- SrFe2Si2 in I4/mmm, spin-paired calculation: DFT-r2SCAN density 5.00 g/cm^3, cohesive energy 4.27 eV atom⁻¹, DOS at the Fermi level 0.65 per eV per atom
- Ca2As in I4/mmm: DFT-r2SCAN density 3.14 g/cm^3, energy relative to the most stable decomposition products 46 meV per atom, cohesive energy 3.47 eV atom⁻¹